{"compound": "NaCl-type sodium iodide", "method": "GGA-PBE", "net magnetic moment μ [μB per atom]": 0.00}
{"compound": "ZrRhGa intermetallic", "space_group": "P-62m, hexagonal", "method": "r2SCAN meta-GGA", "net magnetic moment μ [μB per atom]": 0.00}
{"compound": "chromium aluminum phosphide CrAlP2", "space_group": "I-42d, tetragonal", "method": "r2SCAN meta-GGA", "net magnetic moment μ [μB per atom]": 0.75}
{"compound": "sodium lithium antimonide Na2LiSb", "space_group": "P6_3/mmc, hexagonal", "method": "r²SCAN+rVV10", "net magnetic moment μ [μB per atom]": 0.00}
{"compound": "potassium cobalt sulfide KCoS2", "space_group": "C2/c, monoclinic", "method": "r2SCAN meta-GGA", "net magnetic moment μ [μB per atom]": 0.25}
{"compound": "lithium rhenium phosphide Li2ReP", "space_group": "P4/nmm, tetragonal", "method": "r2SCAN meta-GGA", "net magnetic moment μ [μB per atom]": 0.00}
{"compound": "Na5Mn4AlO10", "space_group": "C2/m", "method": "r²SCAN+U+rVV10", "net magnetic moment μ [μB per atom]": 0.00}
{"compound": "sodium magnesium carbide Na2MgC4", "space_group": "C2/m, monoclinic", "method": "r2SCAN meta-GGA", "net magnetic moment μ [μB per atom]": 0.00}
{"compound": "Li2B2O5", "space_group": "Cmcm, orthorhombic", "method": "GGA-PBE", "net magnetic moment μ [μB per atom]": 0.00}
{"compound": "MgNiBi2 intermetallic", "space_group": "Cmcm, orthorhombic", "method": "r2SCAN meta-GGA", "net magnetic moment μ [μB per atom]": 0.00}
{"compound": "erniggliite (Tl2SnAs2S6)", "method": "rev-vdW-DF2", "net magnetic moment μ [μB per atom]": 0.00}
{"compound": "iron gallium aluminum oxide Fe4Ga3AlO12", "space_group": "Pm, monoclinic", "method": "r²SCAN+U", "net magnetic moment μ [μB per atom]": 0.00}